Simulation summary

Task: estimate the DFT-PBEsol result for monoclinic ordered Na1.5Li0.5CO3 (space group No. 8) (remark: doubtful: it includes the strain energy of another functional's geometry).
Answer: ΔH_mix relative to Na2CO3 (C2/m) and Li2CO3 (C2/m) 24.97 meV atom⁻¹